Within r²SCAN-D4//ωB97X-D3(BJ), gaseous MoBr(CO)2 (name: bromodicarbonylmolybdenum) (remark: a ground state's spin is unsure) is found to have an E_elec(S = 1/2) − E_elec(S = 3/2) of 0.02 eV. gaseous W(O)Me (name: methyloxotungsten) was studied in B2GP-PLYP-D3(BJ)//ωB97X-D3(BJ) (remark: the doublet is spin-contaminated, so the true gap may differ much), where its E_elec(S = 1/2) − E_elec(S = 3/2) equals 0.17 eV. Within r²SCAN-D4//ωB97X-D3(BJ), gaseous RhClBr2⁺ (quartet, cation of: dibromochlororhodium) (remark: a ground state's spin is unsure; the ion may have a lower form) is found to have an E_elec(S = 1/2) − E_elec(S = 3/2) of 0.31 eV. Within ωB97M-V//ωB97X-D3(BJ), gaseous RhO(OH)⁻ (quartet, anion of: hydroxooxorhodium) (remark: the doublet is spin-contaminated, so the true gap may differ much) is found to have an E_elec(S = 1/2) − E_elec(S = 3/2) of 0.31 eV. gaseous Mo(CO)2(NH3)⁺ (quartet, cation of: amminedicarbonylmolybdenum) was studied in ωB97M-V//ωB97X-D3(BJ) (remark: a ground state's spin is unsure), where its E_elec(S = 1/2) − E_elec(S = 3/2) equals 0.12 eV. Within r²SCAN-D4//ωB97X-D3(BJ), gaseous W(PF3)2⁺ (quartet, cation of: bis(trifluorophosphine)tungsten) (remark: the doublet is spin-contaminated, so the true gap may differ much; a ground state's spin is unsure) is found to have an E_elec(S = 1/2) − E_elec(S = 3/2) of 0.50 eV. Within PBE0-D3(BJ)//ωB97X-D3(BJ), gaseous IrHF2⁺ (quartet, cation of: difluorohydridoiridium) (remark: the doublet is spin-contaminated, so the true gap may differ much) is found to have an E_elec(S = 1/2) − E_elec(S = 3/2) of 0.40 eV. Within ωB97M-V//ωB97X-D3(BJ), gaseous CoCp⁺ (quartet, cation of: (cyclopentadienyl)cobalt) (remark: the doublet is spin-contaminated, so the true gap may differ much) is found to have an E_elec(S = 1/2) − E_elec(S = 3/2) of 0.51 eV.